DFT results

* β-Sn (221)[1-10] symmetric tilt grain boundary: r²SCAN (remark: this method missed its lab check; r2SCAN puts another bulk phase lower; the boundary is a wide layer) γGB 0.251 J/m2, excess volume per unit area 0.42 Å
* the reaction Ru(dmbd)(CO)3* + O* → Ru(dmbd)(CO)2* + CO2* on Ru(0001), dmbd: 2,3-dimethylbutadiene: harmonic transition-state theory on RPBE//rev-vdW-DF2 (remark: only an estimate, as no saddle converged) log10 of the reverse rate coefficient in s⁻¹ per surface site at 300 °C, for unit coverages of the reacting species 4.2
* C (Fd-3m), B on C's site next to Mg on C's site, in its lowest form at each charge: DD-r²SCAN (0/-1) acceptor level above the valence band 2.27 eV, d(ET − EV)/dp, 0/-1 level 2 meV/GPa, pressure coefficient of EC − ε(0/-1) 3 meV/GPa
* the gas-phase dissociation TiF4(PMe3) → TiF4 + PMe3: r²SCAN-D4//ωB97X-D3(BJ) (remark: not checked against measurements) dissociation energy at 0 K 0.70 eV
* rutile TiO2 supercell (8 formula units) with 2 Sc substituting for Ti and 2 F for O, energetically most favorable arrangement found, stress-free (P1), referred to the ideal rutile cell with a ≤ b: GGA-PBEsol (remark: the same calculation in r2SCAN+rVV10 missed its lab check; the cell is polar, so this may be a frozen ferroelectric's response; undoped rutile TiO2 comes out much too soft) a-axis soft-mode frequency 85 cm⁻¹, soft-mode wavenumber along b 95 cm⁻¹, wavenumber of the soft transverse optical phonon polarised along c 203 cm⁻¹, a-axis soft-mode contribution normalized to the a-axis ionic dielectric constant 0.21, soft-mode fraction of the ionic dielectric constant along b 0.35, ratio of the soft-mode dielectric strength to the ionic permittivity along c 0.11
* amorphous In-Ga-Zn-O (In:Ga:Zn = 1:2:1), O atom (neighbours Ga at 1.86 Å (which has 3 O), Ga at 1.89 Å (5 O), Zn at 1.93 Å (4 O); 2.48 Å from the defect) at an O vacancy (charge 0; the missing O was bonded to 2 Ga and 1 Zn; nearest metals Ga at 1.5 Å, Ga at 1.6 Å, Zn at 2.1 Å, Zn at 3.4 Å and Ga at 3.5 Å), broadened by 1 eV, energy scale aligned to the experimental peak of ZnO: LAK with a full core hole on r²SCAN geometries (remark: such values missed their lab check; a learned potential made the glass) oxygen K-edge XAS onset (0.25 Mb cross-section threshold) 532.06 eV, spectral centroid Ec of the oxygen K-edge absorption in the range 528 to 548 eV 538.99 eV, position of the 1st of 3 absorption peaks at the O K edge 534.0 eV, energy of the 2nd of 3 maxima in the oxygen K-edge X-ray absorption spectrum 538.9 eV, energy position of peak 3 of 3 in the O K-edge absorption spectrum 543.9 eV
* AlN, point defect Al_i, charge -1, atom: N with 5 Al at 1.80 to 2.07 Å, 1.8 Å from the defect: r²SCAN ΔSCF (remark: such values missed their lab check) N 1s core-level shift (CLS) referenced to the ideal bulk crystal -0.93 eV, N 1s BE shift due to initial-state effects, relative to the perfect lattice -0.68 eV, final-state term of the N 1s CLS (referenced to the defect-free bulk) -0.25 eV
* amorphous SiO2 with 4.1 OH per nm², reaction O-H* + Ru(C6H6)(chd) → O-Ru(C6H6)(chd·H)* (Ru(C6H6)(chd) = (benzene)(1,3-cyclohexadiene)ruthenium) at a full inhibitor layer of acetic acid (bound by AcOH + OH* → C2H3O2* + H2O; 3.4 per nm²), less one molecule per cell,, 1.45 nm² cell: rev-vdW-DF2//r²SCAN+rVV10 (remark: not checked against measurements; a spectator ligand has slipped on or left its metal; one patch of a glass that a learned potential made; the slab has a lower form) reaction energy from the separated reactants to the adsorbed products 0.44 eV